{"formula": "Cu6Pt", "sg": "I4/mmm, no. 139", "xc": "GGA-PBEsol", "DOS within ~0.4 eV of EF [states/eV per atom]": 0.390}
{"formula": "Rh2TaMg", "sg": "I4/mmm, no. 139", "case": "neutral vacancy on the Rh sublattice, 32-atom host supercell", "xc": "GGA-PBEsol", "DOS within ~0.4 eV of EF [states/eV per atom]": 0.436}
{"formula": "Pd4Pt2Ge3", "sg": "Amm2", "xc": "HISS+SOC", "DOS within ~0.4 eV of EF [states/eV per atom]": 0.161}
{"formula": "Y3Ag3Si2Ge", "sg": "P31m", "xc": "GGA-PBEsol", "DOS within ~0.4 eV of EF [states/eV per atom]": 0.200}
{"formula": "Ti4Nb3N7", "sg": "C2/m", "case": "neutral Nb vacancy (site 2 of 2), 42-atom cell", "xc": "HSE12s", "DOS within ~0.4 eV of EF [states/eV per atom]": 0.276}
{"formula": "In3CuAu12", "sg": "Amm2, no. 38", "xc": "HISS", "DOS within ~0.4 eV of EF [states/eV per atom]": 0.238}
{"formula": "Pt4La3Ge2", "sg": "C2/m, no. 12", "case": "neutral vacancy on the La sublattice (site 1 of 2), 27-atom host supercell", "xc": "HSE", "remark": "doubtful: the cell's symmetry or starting geometry may have kept it from a lower structure", "DOS within ~0.4 eV of EF [states/eV per atom]": 0.511}
{"formula": "Fe7Ga", "sg": "I4/mmm", "xc": "MS0", "DOS within ~0.4 eV of EF [states/eV per atom]": 0.659, "spin polarisation near the Fermi level [%]": -15.97, "maximum site-projected spin moment [μ_B]": 2.563}
{"formula": "Ga2In2N3As", "sg": "R3m, no. 160", "case": "neutral vacancy on the N sublattice (next to 1 Ga), 32-atom host supercell", "xc": "r²SCAN", "DOS within ~0.4 eV of EF [states/eV per atom]": 0.119}
{"formula": "W3Ta2S8Se2", "sg": "Cm, no. 8", "xc": "LDA", "DOS within ~0.4 eV of EF [states/eV per atom]": 0.255}
{"formula": "TaHf3VS10", "sg": "P3m1, no. 156", "xc": "r2SCAN+D3(BJ)", "DOS within ~0.4 eV of EF [states/eV per atom]": 0.281, "spin polarisation near the Fermi level [%]": 49.08, "maximum site-projected spin moment [μ_B]": 1.287}
{"formula": "CoZn5Ti6N2", "sg": "Imma, no. 74", "case": "dopants on mutually distant sites", "xc": "HSE", "DOS within ~0.4 eV of EF [states/eV per atom]": 0.512}
{"formula": "Al6Cu2Ni3Co", "sg": "P4mm, no. 99", "case": "Hg on the Al site (site 2 of 6), with 16.7% mercury", "xc": "LDA", "DOS within ~0.4 eV of EF [states/eV per atom]": 0.387, "spin polarisation near the Fermi level [%]": 0.60, "total spin moment ms of the cell [μ_B]": 0.102, "maximum site-projected spin moment [μ_B]": 0.103}
{"formula": "Ca2IrPt3Al4", "sg": "P-4m2", "xc": "OFR2", "DOS within ~0.4 eV of EF [states/eV per atom]": 0.410}
{"formula": "Pd3HfSc2Ge3", "sg": "Amm2, no. 38", "case": "neutral vacancy on the Ge sublattice (next to 2 Hf, 3 Pd and 4 Sc), 36-atom host supercell", "xc": "vdW-DF3-opt2", "DOS within ~0.4 eV of EF [states/eV per atom]": 0.572}
{"formula": "L21 Ni2MgSb", "case": "Pd on the Ni site, substituted fraction x = 1/16", "xc": "r2SCAN+rVV10", "DOS within ~0.4 eV of EF [states/eV per atom]": 0.435}